Within r²SCAN+rVV10, SrCaMgP2 (strontium calcium magnesium phosphide) (Cmc2_1) (at 600 kelvin) is found to have a cutoff frequency for 50% of the phonon heat transport in 100 nm grains of 62 1/cm and a cutoff frequency for 90% of the phonon heat transport in 100 nm grains of 215 1/cm.